DFT results

## beta-Si₃N₄ (P6₃/m), titanium–boron complex (Ti_{Si}–B_{Si}), charge 0, spin 1/2, about Cs symmetry, nucleus: B with 4 N at 1.57 to 1.63 Å, part of the defect, 1.63 Å from the atom with the most spin
HSE06 hybrid DFT results
remark: in a test radical the isotropic part was over 25% off the all-electron value
A(¹¹B) principal value (smallest in magnitude): -12.6 MHz
intermediate-magnitude principal value of the ¹¹B hyperfine tensor: -17.9 MHz
boron-11 HFC principal value (largest in magnitude): -19.2 MHz
core-polarization contribution to the ¹¹B isotropic hyperfine coupling constant: 1.80 MHz

## BN (F-43m), O on N's site next to a vacancy of B, charge -1, spin 1/2, about Cs symmetry, nucleus: B with 4 N at 1.52 to 1.59 Å, 1.52 Å from the atom with the most spin, mean of 2 alike
HSE06 hybrid DFT results
remark: in a test radical the isotropic part was over 25% off the all-electron value
A(¹¹B) principal value (smallest in magnitude): -11.9 MHz
intermediate-magnitude principal value of the ¹¹B hyperfine tensor: -20.4 MHz
boron-11 HFC principal value (largest in magnitude): -21.1 MHz
core-polarization contribution to the ¹¹B isotropic hyperfine coupling constant: 1.82 MHz